Compound	Space group	Case	Theory	Softest optical mode frequency at q = 0 (negative if unstable) [cm^-1]
NiHg4	Im-3m	under 1.5 GPa	GGA-PBEsol	34.35